Simulation summary

When AlZn4Ba2Si3 (P-4m2, tetragonal) is calculated with r2SCAN meta-GGA, the resistivity times mean free path along worst axis is 126 ×10⁻¹⁶ Ω m².